Simulation summary

monoclinic hafnium dioxide (space group P2₁/c, monoclinic), carbon at an interstitial site, charge -1, spin 1/2, about C1 symmetry, nucleus: Hf with 7 O at 2.05 to 2.24 Å, 4.79 Å from the atom with the most spin | HSE (remark: this charge is never the stable one; the isotropic part lacks core polarization) | isotropic ¹⁷⁷Hf hyperfine coupling a: 10.2 MHz | axial ¹⁷⁷Hf hyperfine coupling b (A∥ = a + 2b): 0.86 MHz